Simulation summary

## Al on In's site with added F near the interface of amorphous HfO2 on amorphous In2O3, 6.7 Å into the amorphous In2O3 from interface 1
HISS results
remark: one site in one model; a metastable level in HSE06; the glass itself may hold the carrier; includes a wider rearrangement of the stack; involves a charge at which the stack's own anions bond to each other; the same calculation in HSE06 missed its lab check
ε(+1/0) − E_VBM, a-In2O3: 2.78 eV